Simulation summary

When adsorbed AlHF on Pt(111) is calculated with rev-vdW-DF2 (remark: this method missed its lab check; some starts fell apart, so it may be short-lived), the E_f relative to Al(s) and HF(g) is -2.68 eV.